r²SCAN ΔSCF on r²SCAN+rVV10 geometries gives a surface W atom (bonded to 10 W, and to C of the adsorbate; level with the adsorbate-free surface's top heavy atom) beside intact adsorbed CF3COOH on uncovered (110) face of tungsten (adsorbate coverage of 0.88 per nm²) (remark: its lab check passed, but had no case like this) a core-level W 4f7/2 binding energy (from the Fermi level, calibrated to one measured line) of 31.07 eV, a core-level W 4f7/2 binding-energy shift (relative to the substrate's own line) of -0.32 eV, an initial-state part of the W 4f7/2 shift (relative to the substrate's own line) of -0.16 eV and a final-state (screening) part of the W 4f7/2 shift (relative to the substrate's own line) of -0.16 eV.